At the r²SCAN level, Sr2HfGeO6 [P4/mmm] shows a bulk over shear modulus of 1.52, a longitudinal sound speed of 6.95 km/s, a transverse sound speed of 4.12 km/s, a mean sound speed of 4.56 km/s, a Debye temperature of 584 K and a minimum lattice thermal conductivity of 1.6 W/(m K). According to r2SCAN+U, Ba₆La₂Co₄O₁₅ [Cc] has a magnetic moment of 0.30 μB per atom.